Simulation summary

Calculations on CrScAc₂O₆ (P2₁/c) with hybrid DFT (HSE06) yield a calculated electronic band gap of 4.80 eV. Calculations on FeNi₂BiO₆ (R3) with hybrid DFT (HSE06) yield a calculated electronic band gap of 1.79 eV. With hybrid DFT (HSE06), we obtain for Al₅O₈H (P6₃mc) a calculated electronic band gap of 6.95 eV. With hybrid DFT (HSE06), we obtain for Sn₃ZnIr₂Ca₂ (Cm) a calculated electronic band gap of 0.00 eV. With hybrid DFT (HSE06), we obtain for LuBi2O4Cl (P4/mmm) a calculated electronic band gap of 2.48 eV. With hybrid DFT (HSE06), we obtain for RbUS3 (Pm-3m) a calculated electronic band gap of 1.58 eV. Calculations on PdNiKBr₆ (C2) with hybrid DFT (HSE06) yield a calculated electronic band gap of 1.35 eV. Calculations on NiUO4 (Imma) with hybrid DFT (HSE06) yield a calculated electronic band gap of 3.27 eV.